Calculated properties

When the aqueous cleavage of the Si-Si bond of Si(OH)-Si at a corner of a ten-atom cage cut from silicon and capped with H, as on a (111) face (a cluster model of silicon) by water (helped by H3PO4) (3 further explicit waters, etchant at 1 mol/L, associative path) is calculated with r2SCAN-D4/SMD//B3LYP-D4 (remark: this method missed its lab check; no saddle was found, so a constrained structure stands in for it; in ωB97M-V/SMD it lies below a neighboring minimum, so is no barrier from that side), the G_rel of the second TS (Si–Si bond rupture, 25 °C, zero at the isolated reactants) is 94.2 kJ/mol.
We ran PBE0-D3(BJ)/SMD//B3LYP-D4 on the aqueous cleavage of the Si-Ge bond of Si(GeH3)2(OH)-GeH3 (a cluster model of SiGe) by NH2O⁻ (3 further explicit waters, etchant at 1 mol/L, associative path) (remark: this method missed its lab check; the vibrations don't confirm a saddle) and found that its G_rel(TS2) at 25 °C (Si–Ge bond rupture, isolated reactants = 0) is 6.9 kJ/mol.
When the Si–Cl bond-breaking reaction of Si(SiH3)3–Cl, a cluster model for Si following halogen-based etching, with HF2⁻(aq) (with 2 extra explicit water molecules and 1 M etchant, via an associative route) is calculated with PBE0-D3(BJ)/SMD//B3LYP-D4 (remark: this method missed its lab check; no saddle was found, so a constrained structure stands in for it), the G_rel(TS2) at 25 °C (Si–Cl bond rupture, isolated reactants = 0) is 0.0 kJ/mol.
When W-O bond breaking by HF(aq) in WO3 modeled as a WO2(OH)-OWO2OH cluster (1 explicit waters added, 1 mol/L etchant, incoming group attaches to the metal first) is calculated with ωB97M-V/SMD//B3LYP-D4 (remark: this method missed its lab check; the vibrations don't confirm a saddle; includes the metal's uptake of water; the metal may hold too few waters; forms with a further bridge, which can be much lower, were left out), the G_rel(TS2) at 25 °C (W–O bond rupture, isolated reactants = 0) is 12.1 kJ/mol.
We ran ωB97M-V/C-PCM//B3LYP-D4 on W-O bond breaking by H3PO4(aq) in WO3 modeled as a WO2(OH)-OWO2OH cluster (pathway with the entering group first bound to the metal, at 1 M etchant with 6 more explicit waters) (remark: this method missed its lab check; the vibrations don't confirm a saddle; includes the metal's uptake of water; the metal may hold too few waters; forms with a further bridge, which can be much lower, were left out) and found that its G_rel(TS2) at 25 °C (W–O bond rupture, isolated reactants = 0) is -44.2 kJ/mol.
We ran LC-ωPBE-D3(BJ)/SMD//B3LYP-D4 on the aqueous cleavage of the B-O bond of B(OH)F-OSi(OH)3 (a cluster model of borosilicate glass) by water (helped by NH3) (3 further explicit waters, etchant at 1 mol/L, associative path) (remark: this method missed its lab check; in ωB97M-V/SMD it lies below a neighboring minimum, so is no barrier from that side) and found that its Gibbs free energy of the second transition state (H transfer) relative to the separated reactants at 25 °C is -8.1 kJ/mol.
We ran LC-ωPBE-D3(BJ)/SMD//B3LYP-D4 on acid hydrolysis of the Si–C bond in the low-k organosilicate cluster model Si(OH)3-CH3 by aqueous H3O⁺ (microsolvated by 4 additional H2O, c(etchant) = 1 mol/L, dissociative path) (remark: this method missed its lab check; in ωB97M-V/SMD it lies below a neighboring minimum, so is no barrier from that side; probably too high, as the hydronium must stay beside the bond) and found that its Gibbs free energy of the second transition state (H transfer) relative to the separated reactants at 25 °C is 130.2 kJ/mol.
When Si–O bond cleavage in SiH2(GeH3)-OH (a cluster model of SiGe) by HF together with H3O⁺ in aqueous solution (with 3 extra water molecules treated explicitly, 1 mol L⁻¹ preassembled etchant, via an associative pathway) is calculated with PBE0-D3(BJ)/SMD//B3LYP-D4 (remark: this method missed its lab check; no saddle was found, so a constrained structure stands in for it), the G_rel(TS2) at 25 °C (Si–O bond rupture, isolated reactants = 0) is 17.5 kJ/mol.
We ran ωB97M-V/C-PCM//B3LYP-D4 on SiH3-SiH3 + F⁻ in water, Si-Si bond cleavage (cluster model of silicon) (with 6 extra explicit water molecules and 1 M etchant, via an associative route) (remark: this method missed its lab check; no saddle was found, so a constrained structure stands in for it) and found that its G_rel of the second TS (Si–Si bond rupture, 25 °C, zero at the isolated reactants) is 82.4 kJ/mol and its relative Gibbs energy of the third transition state (Si-O bond formation, 25 °C, separated reactants = 0) is 78.7 kJ/mol.